With HSE06 ΔSCF on r2SCAN+rVV10 geometries, we obtain for a Cl atom (in BCl; bonded to B; accepting an H bond from O) of the adsorbed product of the step O-H* + O-BCl2* → (O)2BCl* + HCl (earlier: BCl3 binds at O-H and loses Cl as HCl) on α-cristobalite SiO$_{2}$(101) slab with single (Q3) silanols at a coverage of 4.9 nm⁻² (adsorption density 0.61 nm⁻²) (remark: not checked against measurements; the product may have lower forms) a core-level Cl 2p3/2 binding-energy shift (relative to Cl bonded to B in gaseous BCl3) of -1.01 eV.

With r2SCAN ΔSCF on r2SCAN+rVV10 geometries, we obtain for a Cl atom (in Cl3Ti; bonded to Ti) of the adsorbed product of the step TiCl3* → TiCl2* + Cl* (earlier: TiCl4 dissociates at its bond to Cl) on bare monoclinic HfO2(-111) (coverage 0.76 per nm²) (remark: not checked against measurements; the product may have lower forms) a core-level Cl 2p3/2 binding-energy shift (relative to Cl bonded to Ti in gaseous TiCl4) of -2.04 eV, an initial-state part of the Cl 2p3/2 shift (relative to Cl bonded to Ti in gaseous TiCl4) of -0.97 eV and a final-state (screening) part of the Cl 2p3/2 shift (relative to Cl bonded to Ti in gaseous TiCl4) of -1.07 eV.

Calculations on a Cl atom (bonded to Zr; accepting an H bond from N; one of 4 alike) of intact adsorbed ZrCl4 on TiN(111) with a complete NH monolayer at the would-be N positions (adsorption density 1.08 nm⁻²) with r2SCAN ΔSCF on r2SCAN+rVV10 geometries (remark: not checked against measurements; an idealized termination) yield a core-level Cl 2p3/2 binding-energy shift (relative to Cl bonded to Zr in gaseous ZrCl4, after adding the adsorbate-free surface's work function) of -5.63 eV, an initial-state part of the Cl 2p3/2 shift (relative to Cl bonded to Zr in gaseous ZrCl4, after adding the adsorbate-free surface's work function) of -3.87 eV and a final-state (screening) part of the Cl 2p3/2 shift (relative to Cl bonded to Zr in gaseous ZrCl4, after adding the adsorbate-free surface's work function) of -1.76 eV.